## a (001) superlattice of perovskite SrTiO3 and SrZrO3, 1 and 1 cation planes in turn, stress-free, space group Pc, pseudocubic axes a ≤ b, single domain at 0 K and fixed strain
PBEsol results
remark: the same calculation in r2SCAN+rVV10 missed its lab check; the cell is polar, so this may be a frozen ferroelectric's response; omits the quantum motion that keeps real SrTiO3 non-polar
lowest eigenvalue of ε(0): 37.8
middle principal value of the diagonalised static permittivity tensor: 49.9
largest eigenvalue of the static dielectric tensor: 61.6

## rutile TiO2 supercell (8 formula units) with 3 Si substituting for Ti, one quasi-random cell, stress-free, space group C2/m, the ideal rutile cell's axes a ≤ b, single domain at 0 K and fixed strain
LDA results
remark: the same calculation in r2SCAN+rVV10 missed its lab check; functionals give different space groups; undoped rutile TiO2 comes out much too soft
lowest eigenvalue of ε(0): 29.6
middle principal value of the diagonalised static permittivity tensor: 39.3
largest eigenvalue of the static dielectric tensor: 64.9